PET-OMat-S (machine-learned potential) run on Ti3NiRh2 intermetallic [P4/mmm] (remark: without LO-TO splitting) finished: top zone-centre optical mode = 258 1/cm
HSE06+D3(BJ) run on C26H10F4S4 [P2_1/c], at 1 GPa (remark: without LO-TO splitting) finished: top zone-centre optical mode = 3271 1/cm
PET-OMat-S (machine-learned potential) run on Hf2V6SiGe3 [C2] (remark: without LO-TO splitting) finished: top zone-centre optical mode = 393 1/cm
PBEsol run on InTe, sheet, on the lattice of InSe (remark: without LO-TO splitting) finished: top zone-centre optical mode = 223 1/cm